Computed values

Q: What does evGW0@r2SCAN give for BaPdS3 [P63/mmc]?
A: The calculated smallest direct gap is 1.447 eV.